Computed values

At the HSE06 hybrid DFT level, a neutral C-on-N antisite (site 2 of 3) in Zr8C3N4 in C2/m (30-atom cell) shows a density of states within about 0.4 eV of the Fermi level of 0.195 states/eV per atom.

According to DFT (PBEsol), GaFe5 in No. 65 has a volume of 11.3 Å³/atom.

At the AM05 level, a neutral vacant Ta site (site 1 of 2) in ordered Ta0.6Nb0.4C in No. 71 (50 atoms/cell) shows a density of states within about 0.4 eV of the Fermi level of 0.303 states/eV per atom.

According to r2SCAN meta-GGA, a neutral vacant Ag site (6-fold site) in Ag16Ca6N in No. 229 (pure-element reservoirs, 46-atom supercell) has a formation energy of 0.72 eV.

According to DFT-LDA, a (110) film of Al5NiRh2Ru2 (thickness ~8 Å, Cu replacing the outermost Ru atoms) has a density of states within about 0.2 eV of the Fermi level of 0.415 states/eV per atom.

According to PET-MAD-S 1.6 (machine-learned potential), VNb3 in No. 225 has a formation energy of 0.03 eV/atom.

At the HISS level, a sheet of SrThBr6 shows a calculated widest gap near the Fermi level of 4.444 eV and a calculated gap between filled and empty levels of 4.444 eV.

At the DFT (PBEsol) level, substitutional Cd on the Pd site in AgPdLa2Sb4 in No. 115 (on 1 of 4 sublattice sites) shows a density of states within about 0.4 eV of the Fermi level of 0.426 states/eV per atom.